| Formula | Space group | Case | Theory | Remark | Vacuum work function [eV] |
|---|---|---|---|---|---|
| MgZrRhZn intermetallic | F$\bar{4}$3m | (110)-oriented surface, 4.5 Å film | r2SCAN | - | 3.7 |
| tetragonal SnCuAg₂Se₄(100) surface | I4̄ | 14.7 Å thick | PBEsol | - | 5.1 |
| Pd$_6$Au$_2$Ag intermetallic | C2/m | (001)-oriented surface, 7.9 Å film | HSE06 | - | 4.8 |
| BaMg$_2$Sn$_2$ intermetallic | P4/nmm | (100)-oriented surface, 7.3 Å film | HSE06 | - | 3.5 |
| ZnAl | P4/mmm | (110) surface, 6.0 Å film | rev-vdW-DF2 | - | 4.4 |
| InAl$_4$PSb$_4$ | I$\bar{4}$ | (100)-oriented surface, 4.8 Å film | WC | - | 4.7 |
| Pt$_5$Cu$_6$Zn intermetallic | Immm | (001)-oriented surface, 11.4 Å film | HSE06 | - | 5.1 |
| CoCu$_4$ intermetallic | - | (0001)-cut slab, about 10 Å thick ({111} on the underlying cubic axes), with Ru for the outermost Cu | HSE03 | doubtful | 5.6 |
| Hf6ZrTi2 | P6/mmm | (11-20) surface, 9.7 Å film | PBEsol | - | 4.3 |
| mercury phosphide (HgP$_2$) | Cm | (11$\bar{2}$0)-oriented surface, 8.3 Å film | HSE06 | doubtful | 4.7 |
| Ca$_5$RhPd$_4$ intermetallic | P4/mmm | (101)-oriented surface, 10.3 Å film | PBEsol | - | 2.9 |
| Ga$_2$TeS | - | Si incorporated on the Ga sublattice (next to 1 Ga, 1 S and 2 Te) in a sheet, 1 in 16 | LDA | doubtful | 3.8 |
| Zr$_3$Rh$_2$NiGa$_3$ intermetallic | P$\bar{6}$2m | (10$\bar{1}$0)-oriented surface, 18.5 Å film | r2SCAN | - | 3.8 |
| MoPt$_2$Cu intermetallic | P4/mmm | (110)-oriented surface, 7.8 Å film | HISS | - | 4.9 |
| Hf3Zr3AuSb2 | P-62m | (10-10) surface, 6.7 Å film | PBEsol | - | 4.0 |
| TiCo$_3$ intermetallic | P6$_3$/mmc | (0001)-oriented surface, 6.2 Å film | r2SCAN | doubtful | 5.0 |
| XA-type Mn$_2$CoGa | - | (110)-oriented surface, 8.0 Å film | HSE06 | doubtful | 4.6 |
| MgPtAgGa intermetallic | F$\bar{4}$3m | (110)-oriented surface, 11.1 Å film | PBEsol | - | 4.4 |
| EuIrSn$_2$ intermetallic | Cmcm | (001)-oriented surface, 7.5 Å film | HSE06 | - | 4.0 |
| Rh$_2$AsSb | P2$_1$/c | (001)-oriented surface, 14.4 Å film | PBEsol | - | 4.8 |
| Y$_6$N$_5$F | C2/m | (010)-oriented surface, 5.2 Å film | PBEsol | - | 2.9 |
| calcium ruthenium rhodium carbide (CaRuRhC$_2$) | I$\bar{4}$m2 | (100)-oriented surface, 14.8 Å film | r2SCAN | - | 4.7 |
| SrScIn intermetallic | - | (100)-cut slab, about 7 Å thick (on the ordered crystal's own axes), with Sn for the outermost In | optB88-vdW | - | 2.7 |
| Zr$_3$CoAl$_3$Sn$_2$ intermetallic | P$\bar{6}$2m | (10$\bar{1}$0)-oriented surface, 18.1 Å film | PBEsol | - | 3.8 |
| Hf$_3$Mo$_2$Pd intermetallic | Cmmm | (010)-oriented surface, 13.7 Å film | r2SCAN+SOC | - | 4.5 |
| barium ruthenium phosphide (BaRuP) | P4/nmm | (101)-oriented surface, 11.2 Å film | r2SCAN+SOC | - | 3.1 |
| cobalt phosphosulfide | Pmn2$_1$ | (010)-oriented surface, 8.7 Å film | mBEEF | doubtful | 5.4 |
| Ir$_2$Cu$_3$Al$_3$ intermetallic | P3m1 | (11$\bar{2}$0)-oriented surface, 8.3 Å film | r2SCAN | - | 4.7 |
| VRh$_3$ intermetallic | Pm$\bar{3}$m | (111)-oriented surface, 8.7 Å film | LDA | - | 5.3 |
| Ti$_2$InGa intermetallic | P4/mmm | (110)-oriented surface, 4.1 Å film | PBEsol | - | 4.2 |
| hafnium ditelluride | R$\bar{3}$m | 2D sheet, 3 layers | rev-vdW-DF2 | doubtful | 4.9 |
| NbRhAl$_2$ intermetallic | - | (110)-cut slab, about 8 Å thick (on the ordered crystal's own axes) | BLYP | - | 3.7 |